| crystal | space group | case | functional | remark | result |
|---|---|---|---|---|---|
| K<sub>2</sub>B<sub>3</sub>N<sub>4</sub>H | P2<sub>1</sub>/c | - | r2SCAN | - | calculated electronic band gap 2.39 eV |
| ordered In<sub>0.4</sub>Al<sub>0.6</sub>As | Pmn2<sub>1</sub> | - | G0W0 with spin-orbit coupling | - | calculated electronic band gap 1.39 eV |
| SrCu<sub>15</sub>ZnGa<sub>8</sub>Al<sub>7</sub>Te<sub>32</sub> | P1 | - | HSEsol | - | calculated electronic band gap 1.49 eV |
| Ni<sub>37</sub>Os<sub>2</sub>O<sub>40</sub> | P-1 | - | r²SCAN+U | - | formation energy from the elements -1.16 eV/atom |
| VW | Fd-3m | (111)-oriented surface | PBEsol | - | E<sub>vac</sub> − E<sub>F</sub> 3.95 eV |
| RbNa<sub>2</sub> | P6<sub>3</sub>/mmc | - | r2SCAN | - | K<sub>0</sub> 5 GPa |
| CsSc<sub>3</sub>ZrS<sub>6</sub> | P2<sub>1</sub>/m | - | r2SCAN | - | atomic volume 24.9 Å3/atom |
| BaNb<sub>2</sub>MoO<sub>6</sub> | Cmcm | - | r2SCAN | - | density ρ 5.87 g cm⁻³; decomposition energy ΔE<sub>d</sub> (compound minus competing phases) 57 meV/atom; cohesive energy 6.49 eV/atom |
| Ti9Cd2Tl2Al2C5 | P3m1 | (0001) surface | r2SCAN | on the first side of (0001), next to Tl | ΔE‡_diss from H<sub>2</sub>(g) (r²SCAN) 1.58 eV; transition-state energy E<sub>TS</sub> for dissociative adsorption of H<sub>2</sub> (r²SCAN) 1.58 eV; adsorption energy ΔE<sub>ads</sub> of H<sub>2</sub> dissociated into neighboring fragments, calculated with r2SCAN 0.92 eV |
| CuPt-ordered InGaAs2 | R3m | - | r²SCAN+rVV10 | - | formation energy from the elements -0.37 eV/atom |
| GeTa<sub>4</sub>Mo<sub>4</sub>Se<sub>15</sub> | Cm | - | r2SCAN | - | magnetic moment per atom 0.00 μ_B/atom |
| Ac<sub>3</sub>AsSe<sub>3</sub> | R3c | (11-20)-oriented surface | r2SCAN | - | surface formation energy 0.77 J/m² |